Simulation summary

With r2SCAN, we obtain for Ta8Al in I4/mmm a volume of 18 Å³ per atom.
With r2SCAN, we obtain for Li5Cu2Ni3O10 in P-1 a shear modulus of 86 GPa and a Young's modulus of 214 GPa.
Calculations on the (110) surface of Co2GaAl in P4/mmm with r2SCAN yield an adsorption energy of whole NH3 in r2SCAN of -0.68 eV.
With r2SCAN, we obtain for the Cu7Ag (104) surface in P4/mmm a work function of 4.8 eV.
Calculations on the Mn2Co3Si (100) surface in Cmmm with r2SCAN yield a work function of 4.5 eV.
With r2SCAN, we obtain for the Zr5Pb3Te (10-10) surface in P63/mcm (remark: on the Zr side of (10−10), next to Zr) a barrier to splitting adsorbed H2 in r2SCAN of 0.06 eV, a transition-state energy for splitting H2 in r2SCAN of -0.49 eV and an energy of H2's fragments side by side in r2SCAN of -2.82 eV.
With r2SCAN, we obtain for MgAl2As2 in R-3m a calculated least direct gap of 1.86 eV.
Calculations on NiO2 in R-3m with r2SCAN+U yield a magnetic moment of 0.0 μB per atom.
Calculations on the Y3MoO6 (11-20) surface in R-3 with r2SCAN yield a surface energy of 1.4 J/m².
Calculations on CeAuGe in P63mc with r2SCAN yield a density of 9.77 g/cm³, an energy above competing phases of -120 meV/atom, a cohesive energy of 4.67 eV/atom and a states at Fermi level of 0.08 per eV per atom.
With r2SCAN, we obtain for the Mn6N (131) surface in C2/m (remark: on (131), next to Mn) an energy of H2's fragments side by side in r2SCAN of -1.08 eV.
Calculations on Sc4GeS3 in I4/mmm with r2SCAN yield a density of 3.90 g/cm³, an energy above competing phases of -6 meV/atom, a cohesive energy of 5.46 eV/atom and a states at Fermi level of 0.37 per eV per atom.